| crystal | system | theory | remark | base-10 logarithm of the limiting high-pressure rate constant k∞ in cm³ molecule⁻¹ s⁻¹ at 100 °C | base-10 logarithm of the limiting high-pressure rate constant k∞ in cm³ molecule⁻¹ s⁻¹ at 200 °C | base-10 logarithm of the limiting high-pressure rate constant k∞ in cm³ molecule⁻¹ s⁻¹ at 300 °C | base-10 logarithm of the limiting high-pressure rate constant k∞ in cm³ molecule⁻¹ s⁻¹ at 400 °C |
|---|---|---|---|---|---|---|---|
| bimolecular gas-phase exchange MoOCl4 + AlH(CH3)2 → MoH(O)Cl3 + Al(CH3)2Cl | - | transition-state theory with Eckart tunneling on ωB97M-V//ωB97X-D3(BJ) | not checked against measurements; in ωB97M-V at 300 °C it's limited by collisions, so only an upper bound; a lower saddle may exist; overstated, as the saddle lies below the reactants | -9.5 | -9.4 | -9.4 | -9.4 |
| the gas-phase ligand exchange GeCl4 + SiH(CH3)3 → GeHCl3 + SiCl(CH3)3 | - | transition-state theory with Eckart tunneling on ωB97M-V//ωB97X-D3(BJ) | not checked against measurements | -34.5 | -30.2 | -27.4 | -25.4 |
| gas-phase abstraction pathway from SiBr4 + SiCl3 to SiBr3 + SiBrCl3 | - | transition-state theory with Eckart tunneling on PW6B95-D3(BJ)//ωB97X-D3(BJ) | - | -17.5 | -16.8 | -16.4 | -16.1 |
| gas-phase proton-transfer reaction SiHCl3 + (CH3)2NNH2 → SiCl3NHN(CH3)2 + H2 | - | transition-state theory with Eckart tunneling on CCSD(T)//ωB97X-D3(BJ) | the same calculation in ωB97M-V missed its lab check on rates | -36.5 | -32.3 | -29.4 | -27.3 |
| gas-phase abstraction Ni(tmeda)Cl2 + SiH3 → Ni(tmeda)Cl + SiH3Cl | tmeda: tetramethylethylenediamine | transition-state theory with Eckart tunneling on ωB97M-V//ωB97X-D3(BJ) (ωB97X-V for some structures) | not checked against measurements; in ωB97M-V at 300 °C it's limited by collisions, so only an upper bound; overstated, as the saddle lies below the reactants | -9.4 | -9.3 | -9.3 | -9.2 |
| gas-phase proton-transfer reaction TiI4 + H2O2 → Ti(OOH)I3 + HI | - | transition-state theory with Eckart tunneling on CCSD(T)//ωB97X-D3(BJ) | the same calculation in ωB97M-V missed its lab check on rates; its basis overbinds saddles with such heavy atoms, so the barrier is probably too low | -16.0 | -15.6 | -15.3 | -15.1 |
| the gas-phase ligand exchange Si(CH3)3(N(CH3)2) + Al(CH3)3 → Si(CH3)4 + Al(N(CH3)2)(CH3)2 | - | transition-state theory with Eckart tunneling on PBE0-D3(BJ)//ωB97X-D3(BJ) | not checked against measurements | -26.4 | -24.5 | -23.2 | -22.2 |
| the gas-phase reaction MoO2Cl2 + C6H5OH → MoO2(OC6H5)Cl + HCl | second reactant: a molecular model of a phenolic hydroxyl; surface modeled: an oxidised carbon mask, or a resist | transition-state theory with Eckart tunneling on r2SCAN-D4//ωB97X-D3(BJ) | not checked against measurements | -19.9 | -19.0 | -18.3 | -17.9 |
| the gas-phase reaction Hf(CH3)2Cp2 + cyclo[OSiH2OSiH2OSiH2] → Hf(OSiH2OSiH2OSiH2CH3)(CH3)Cp2 | second reactant: a molecular model of a siloxane ring of three Si; surface modeled: silica | transition-state theory with Eckart tunneling on ωB97M-V//ωB97X-D3(BJ) | not checked against measurements | -27.9 | -25.6 | -24.1 | -23.1 |
| gas-phase reaction RuCp2 + Si(NH2)4 → Ru(NHSi(NH2)3)Cp + CpH | second reactant: a molecular model of an amino group; surface modeled: silicon nitride | transition-state theory with Eckart tunneling on r2SCAN-D4//ωB97X-D3(BJ) | not checked against measurements; another of the model's groups binds in the highest saddle, which may lie too low | -38.4 | -33.4 | -30.1 | -27.8 |
| gas-phase ligand exchange SiHCl3 + Al(N(CH3)2)3 → SiHCl2N(CH3)2 + Al(N(CH3)2)2Cl | - | transition-state theory with Eckart tunneling on PW6B95-D3(BJ)//ωB97X-D3(BJ) | not checked against measurements; overstated, as the saddle lies below the reactants | -13.4 | -13.9 | -14.2 | -14.3 |
| bimolecular gas-phase exchange RhCl(CO)2 + AlH(CH3)2 → RhH(CO)2 + Al(CH3)2Cl | - | transition-state theory with Eckart tunneling on CCSD(T)//ωB97X-D3(BJ) | not checked against measurements; in ωB97M-V at 300 °C it's limited by collisions, so only an upper bound; overstated, as the saddle lies below the reactants; the pair may be trapped as a complex; its basis overbinds saddles with such heavy atoms, so the barrier is probably too low | -9.5 | -9.4 | -9.4 | -9.4 |